Calculated properties

Compound  Space group  Case  Functional  Remark  Result
orthorhombic MnFeB₂  Amm2, no. 38  double counting: fixed, bands: pbesol, kelvin: 600  PBEsol+DMFT at 600 K with a fixed double counting, paramagnetic  -  paramagnet's gap by DMFT 0.0 eV; lasting local moment by DMFT 1.55 μB; instantaneous local moment by DMFT 2.38 μB
trigonal Os₂TaAl  P-3m1, no. 164  -  r²SCAN  -  density 16.47 g/cm³; cohesive energy 7.56 eV/atom; states at Fermi level 0.136 per eV per atom
Ba2MgC6O6N6  R-3  (10-11) surface  r²SCAN  perhaps lowered by a distortion  surface energy 0.51 J/m²
orthorhombic ZnHfN₂  Pca2₁, no. 29  -  r²SCAN  -  net magnetic moment 0.00 μB per atom
orthorhombic Bi₂Tc₂O₇  Ima2, no. 46  -  r2SCAN, by a search for non-collinear orders  -  net moment with spins free to turn 0.00 μB per formula unit
orthorhombic SrSbS₂F  Pnma, no. 62  -  HSE06+D3  -  formation energy -1.94 eV per atom
rhombohedral InSbO₃  R-3, no. 148  -  r2SCAN+rVV10  -  density 5.68 g/cm³; energy above competing phases 59 meV/atom; cohesive energy 4.42 eV/atom
hexagonal Hf₂Zr₂Mo₃Mn₅  P-6m2, no. 187  -  r²SCAN  -  formation energy -0.16 eV per atom
tetragonal TaRe₂C(112) surface  I4/mmm, no. 139  -  r²SCAN  -  work function 4.48 eV
rhombohedral Li₆Mn₂ON₂S  R3m, no. 160  -  r²SCAN  -  largest atomic moment 3.48 μB; magnetisation 0.00 T; lead of parallel spins over the best other order -606 meV per magnetic atom
triclinic Cs₁₀MoAs₁₄O₃SI₂(101) surface  P1, no. 1  -  r2SCAN+rVV10  perhaps lowered by a distortion  surface energy 0.18 J/m²
monoclinic Ag₃RuCl₆  P2/m, no. 10  -  r2SCAN+rVV10  the magnetic order is undecided  net magnetic moment 0.09 μB per atom
NiPd2  P-3m1  -  r²SCAN  -  net magnetic moment 0.00 μB per atom
monoclinic Ti₆Mn₉BeGa₂  C2, no. 5  -  r²SCAN  the magnetic order is undecided  net magnetic moment 0.44 μB per atom
LaGe3N5  Pna21  -  r²SCAN  -  volume 13.3 Å³ per atom
rhombohedral TlFeO₂  R-3c, no. 167  -  r2SCAN+U  -  formation energy -1.35 eV per atom
CNCl  Pmmn  -  r2SCAN+rVV10  -  density 1.79 g/cm³; energy above competing phases 460 meV/atom; cohesive energy 4.29 eV/atom
ThFe  Cmcm  -  r2SCAN with spin-orbit coupling in second variation  -  orbital moment of the most magnetic atom in r2SCAN 0.006 μB
NaNb6Se8  P-3  -  r²SCAN  -  net magnetic moment 0.00 μB per atom
orthorhombic Ag₅Au₃Si₂  Pmma, no. 51  NSP calculation  r²SCAN  -  theoretical band gap 0.00 eV
hexagonal AgAl₃O₅  P-62m, no. 189  -  r²SCAN  -  density 4.86 g/cm³; energy above competing phases 81 meV/atom; cohesive energy 5.82 eV/atom
tetragonal Th₃SbAs₃  P4/nmm, no. 129  -  r2SCAN+rVV10  -  net magnetic moment 0.00 μB per atom
hexagonal CuFeRh₂O₅  P-6m2, no. 187  -  r2SCAN+U  -  density 6.60 g/cm³; energy above competing phases 36 meV/atom
GeRuTeO7  P21/c  -  r2SCAN+rVV10  -  density 6.66 g/cm³; cohesive energy 4.62 eV/atom
monoclinic W₄B  C2/m, no. 12  -  r²SCAN  -  net magnetic moment 0.00 μB per atom
hexagonal Ba₄TiIr₂O₁₂  P6₃mc, no. 186  -  r²SCAN  -  shear modulus 38 GPa; Young's modulus 100 GPa
monoclinic VPt₂Al₃  P2₁/m, no. 11  -  r²SCAN  -  density 9.50 g/cm³; energy above competing phases 13 meV/atom; cohesive energy 5.39 eV/atom; states at Fermi level 0.20 per eV per atom
orthorhombic K₂CuP  Cmcm, no. 63  -  optB86b-vdW  -  formation energy -0.40 eV per atom
CuPd2F6  P21/c  -  r²SCAN  -  largest atomic moment 0.74 μB; magnetisation 0.00 T; lead of parallel spins over the best other order -30 meV per magnetic atom
tetragonal Ti₅V₂FeC₈  I4/mmm, no. 139  -  r²SCAN  -  formation energy -0.62 eV per atom
Au2TaF3  P21/m  -  r²SCAN  -  net magnetic moment 0.00 μB per atom
trigonal Sb₂B₃N₃Te₃  P321, no. 150  -  r²SCAN  -  formation energy -0.81 eV per atom